Computed values

Task: estimate the TASK result for FeCoPd2 [I4/mmm].
Answer: net magnetic moment μ 1.50 Bohr magnetons per atom

Task: estimate the r2SCAN meta-GGA result for HfTiV₂N₄ [R3m].
Answer: average volume per atom 9.6 Å3/atom

Q: What does HSE06 hybrid DFT give for the (101̄0) surface of Ta₅Mo [P3̄m1] (8.0 Å thick film)?
A: The workfunction is 3.76 eV.

Task: estimate the HSE06+D3 result for a sheet of CdI2 [P-3m1] (3 layers).
Answer: calculated electronic band gap 3.34 eV
In experiments on bulk CdI2 (phase not stated), the band gap is 3.1 eV (bulk).

Task: estimate the DFT-LDA result for Y substituting for Nb in A15 Nb3Ge [Pm-3n] (1 in 24) (remark: doubtful: the average over energy may be far from the value at the Fermi level itself, and can even change the other way).
Answer: DOS near E_F (about ±0.4 eV) 1.069 states/eV per atom

Q: What does HSE06 hybrid DFT give for Mn replacing W in 2H-tungsten ditelluride (1 out of 8)?
A: The M_tot per cell is 1 μB and the largest on-site spin moment is 3.832 μB.

Q: What does r2SCAN meta-GGA give for the (110) surface of ScTiPd₂ [P4/mmm] (6.7 Å thick film)?
A: The DOS near E_F (about ±0.2 eV) is 0.759 states/eV per atom.

Q: What does r2SCAN meta-GGA give for Zr replacing Ni (8-fold site) in Ti₃Ni₄ [R3̄] (6.25% Zr doping)?
A: The DOS near E_F (about ±0.4 eV) is 0.867 states/eV per atom.

Q: What does rev-vdW-DF2 give for TiCr₃Te₈ [R3̄m]?
A: The net magnetic moment μ is 0.59 Bohr magnetons per atom.

Task: estimate the r2SCAN meta-GGA result for Au substituting for Si in orthorhombic MgSiN2 [Pna21] (25% Au) (remark: doubtful: the moment doesn't fit the electron count, so bands are partly filled on this k-mesh).
Answer: M_tot per cell 0.520 μB and largest on-site spin moment 0.117 μB

Q: What does GGA-PBEsol give for a neutral P-on-Al antisite in AlB₃PAs₃ [Pm] (32-atom simulation cell)?
A: The DOS near E_F (about ±0.4 eV) is 0.121 states/eV per atom.

Q: What does r2SCAN meta-GGA give for the (100) surface of RuSn2 [I4/mcm] (15.9 Å film)?
A: The DOS near E_F (about ±0.2 eV) is 0.675 states/eV per atom.